{"compound": "Mn1 Ni9 O10", "space_group": "#12", "system": "neutral nickel vacancy (V_Ni)", "method": "r2SCAN+U", "vacancy-induced change in total magnetic moment [Bohr magnetons]": 0.00}